With MACE-MPA-0 (machine-learned potential), we obtain for ZrSiO4 (P-421m) a c44 of 116.8 GPa.